Q: What does PBEsol give for In2Au2O3Te3 (C2)?
A: The ΔEf is -0.5 eV per atom.

Task: estimate the CHGNet 0.3.0 (machine-learned potential) result for SnZnSi2O6 (C2/c).
Answer: cell volume per atom 14 Å^3/atom